Mn3Fe6Pt2Pd (space group Pmm2), Au substituting for Pt (next to 6 Fe, 6 Mn, 1 Pd and 1 Pt), 1 in 4 by DFT-r2SCAN -> mean density of states in a window of roughly ±0.4 eV centred on EF 0.562 states/eV per atom, spin polarization near the Fermi level -47.13 %, net spin magnetic moment per cell 60.03 Bohr magnetons, largest atomic spin magnetic moment 3.945 Bohr magnetons
tantalum ditelluride (space group P-6m2), 2D sheet, 4 layers by rVV10 (remark: doubtful: the cells may differ in a second way, such as a distortion that only some of them made, so their differences needn't come from the stated change) -> work function Φ 5.10 eV
SrPd2GaSi (space group P4/nmm) by DFT-PBEsol -> mean density of states in a window of roughly ±0.2 eV centred on EF 0.602 states/eV per atom
table salt (space group Immm), Te dopant on a Cl site (TeCl), under +0.75% of biaxial strain in the (110) plane, 1 in 16 by revTPSS (remark: doubtful: it includes the strain energy of another functional's geometry) -> energy of substitution 3.86 eV
LuSn2 (space group Cmcm), (001) face, 10.6 Å film by DFT-HSE06 (remark: doubtful: it includes the strain energy of another functional's geometry) -> surface formation energy 0.98 J m⁻²
tellurium dioxide (space group Ima2), (100) face, 10.4 Å film by DFT-HSE06 (remark: doubtful: the cells may differ in a second way, such as a distortion that only some of them made, so their differences needn't come from the stated change) -> computed Eg 3.71 eV [observed: bulk TeO2 (α, P41212): optical gap = 3.75 eV]
Ti3MoC4 (space group R-3m), neutral Ti on the Mo site (TiMo), 32-atom cell, from the pure elements by DFT-HSE06 (remark: doubtful: it includes the strain energy of another functional's geometry) -> defect formation energy -2.21 eV
AuAg2 (space group Immm), (100) surface, 7.1 Å film by DFT-r2SCAN -> computed Eg 0.00 eV
LaScPd2 (space group P4/mmm) by DFT-r2SCAN -> unit-cell edge length a 3.423 angstrom, cell length c 7.169 angstrom
ZrPtIn5 (space group P4/mmm), Ag dopant on an In site (AgIn) (11-fold site), 1 in 20 by r2SCAN+SOC -> mean density of states in a window of roughly ±0.4 eV centred on EF 0.387 states/eV per atom
ScVPd14 (space group P4/mmm), neutral Sc on the Pd site (Sc(Pd)) (site 3 of 5), 32-atom cell, from the pure elements by MACE-MPA-0 (machine-learned potential) -> defect formation energy -3.12 eV
CrSi2-type niobium digermanide, W dopant on a Nb site (WNb), 1 in 9 by DFT-PBEsol -> energy of substitution 1.39 eV